DFT results

We ran PBEsol+D3 on Ba2Zn2SiGa (No. 187) and found that its calculated band gap is 0.00 eV.

When Ca4N2HI (No. 166) is calculated with DFT-PBEsol, the C13 is 23.51 GPa, the C33 is 81.89 GPa, the C44 is 30.75 GPa, the VRH Poisson's ratio is 0.217, the longitudinal wave velocity of the polycrystalline aggregate is 5.506 km s⁻¹ and the aggregate shear-wave velocity VS is 3.308 km s⁻¹.

When In4Se3S (R3m) (at 1.5 GPa) is calculated with r2SCAN+D4, the calculated minimum direct band gap is 0.918 eV.

We ran DFT-PBEsol on ZnCd3Se4 (No. 156) and found that its average volume per atom is 26.7 Å^3/atom.

We ran MVS on Hf4S5Te3 (No. 156) (same cell size and shape as Ti4S5Te3) and found that its DOS near EF (about ±0.4 eV) is 0.232 states/eV per atom.

We ran MACE-MPA-0 (machine-learned potential) on AgCuZr6 (No. 200) and found that its ΔHf is -0.02 eV per atom.

When Mn3Mg3Se4Te2 (No. 156) is calculated with CHGNet 0.3.0+D3(BJ) (machine-learned potential) (remark: not the ground state), the min. optical phonon freq. at Γ (imag. as negative) is 17.22 cm-1.

When Mo2WSTe3Se2 (No. 8) (+3% biaxial strain parallel to (001), zero out-of-plane strain) is calculated with r2SCAN+rVV10, the calculated band gap is 0.62 eV.

We ran HSEsol on MnTa5 (No. 123) and found that its DOS near EF (about ±0.2 eV) is 0.694 states/eV per atom.

When B2 AlPd (shear strain of +1.12% between the [110] and [001] directions) is calculated with DFT (r2SCAN), the mean nearest-neighbour distance is 2.629 Å, the minimum first-shell coordination distance d_min of Pd is 2.629 Å and the longest Pd bond length in the first coordination shell is 2.657 Å.

When SnCa2Ba3S6 (No. 5) is calculated with DFT (r2SCAN), the min. optical phonon freq. at Γ (imag. as negative) is 46.36 cm-1, the orientationally averaged electronic relative permittivity εr,∞ is 5.235 and the directionally averaged long-wavelength refractive index is 2.288.

We ran mBEEF on MgCd3S4 (R3m) and found that its calculated minimum direct band gap is 2.187 eV.